First-principles data

Formula; Symmetry; Functional; Remark; Mean magnitude of the group velocity on the Fermi surface [10⁵ m/s]
AlNi; R-3m, #166; DFT (PBEsol); doubtful; 6.316